- orthorhombic Sb2S3 (100) covered by L12 VRh3 (100): r2SCAN+rVV10 (remark: this method failed a lab check: work of separation) separation work 3.14 J m⁻²
- Ge (111) covered by Cu: r2SCAN with HSE06 band edges (remark: this method failed a lab check: a barrier's change between two contacts on one III–V crystal; this method failed a lab check: a barrier's change between two nitrides or other such compounds on Si or Ge) barrier height Φ_Bn 0.564 eV, barrier height Φ_Bp 0.0882 eV [measured: Cu on Ge: Schottky barrier for electrons = 0.52 eV (300 K)]
- Fm-3m Au(110) on Pnma Ca3AsN(100): r2SCAN+rVV10 with HSE06 band edges (remark: this method failed a lab check: a barrier's change between two metals on one substrate) barrier height Φ_Bn 1.36 eV, barrier height Φ_Bp 0.274 eV
- tetragonal Sr4As2O (001) covered by trigonal Hf2N2S (01-11): r2SCAN+rVV10 separation work 0.607 J m⁻², smallest cross-interface atomic separation 2.66 Å, dipole-induced potential shift at the interface 1.30 eV
- cubic Ge (100)/B1 MgO (100) heterojunction: r2SCAN+rVV10 with HSE06 band edges valence band offset ΔE_v (positive if lower in MgO) 3.68 eV, conduction band offset ΔE_c (positive if lower in MgO) -2.34 eV [measured: the interface of Ge with MgO: valence band offset = 3.68 eV (Ge's edge is the higher, MgO film on n-type Ge(001), XPS core-level), conduction band offset = 3.48 eV (MgO's edge is the higher, from measured valence offset and band gaps 7.83 and 0.67 eV, XPS core-level)]
- 1L-MoTe2 supported on PtTe2: r2SCAN+rVV10 work of separation without relaxation 0.279 J m⁻², monolayer–substrate separation 3.71 Å, contact work function 4.39 eV, ΔE_vac on adding the sheet -0.102 eV
- face-centered cubic Th (100) covered by face-centered cubic Al (100): r2SCAN+rVV10 separation work 2.41 J m⁻², smallest cross-interface atomic separation 2.93 Å, V_CPD 0.637 eV
- AlSb (001) covered by HfGe2: DFT-r2SCAN interface energy per unit area 0.832 J m⁻²
- tetragonal Ca4Sb2O (001) covered by fcc Cu (100): r2SCAN+rVV10 (remark: this method failed a lab check: work of separation) separation work 1.30 J m⁻²
- Im-3m Na(110) on Pnma Pt3Ge2(100): r2SCAN+rVV10 separation work 1.90 J m⁻², smallest cross-interface atomic separation 2.86 Å, V_CPD -2.07 eV
- pyrochlore-type La2Zr2O7 (110)/monoclinic SrBi2O4 (100) heterojunction: r2SCAN+rVV10 with HSE06 band edges valence band offset ΔE_v (positive if lower in SrBi2O4) -0.596 eV, conduction band offset ΔE_c (positive if lower in SrBi2O4) 1.42 eV
- Au (001) on a LaScO3 (001) substrate: r2SCAN+rVV10 (remark: this method failed a lab check: a work of adhesion's change between two substrates) ideal work of separation (W_sep) 0.960 J m⁻², adhesion energy W_ad (capped at twice the metal's surface energy) 0.963 J m⁻², Young's contact angle 108 deg
- I4/mcm SrS2(001) on P63mc CdS(10-10): r2SCAN+rVV10 separation work 0.512 J m⁻², smallest cross-interface atomic separation 2.61 Å, dipole-induced potential shift at the interface -0.257 eV
- Mo5As4 (I4/m): DFT-r2SCAN net magnetization 0.0 Bohr magnetons per atom
- ZnS1−xSex (x = 0.5625)/MgS grown on GaAs(001): HSE06+SOC conduction band offset ΔE_c (positive if lower in ZnS0.4375Se0.5625) 0.523 eV, valence band offset ΔE_v (positive if lower in MgS) 1.47 eV, calculated energy gap of ZnS0.4375Se0.5625 2.54 eV, calculated energy gap of MgS 4.53 eV
- orthorhombic Ag2GeS3 (100) covered by orthorhombic ThS2 (001): r2SCAN+rVV10 separation work 0.561 J m⁻², smallest cross-interface atomic separation 2.43 Å, dipole-induced potential shift at the interface -0.847 eV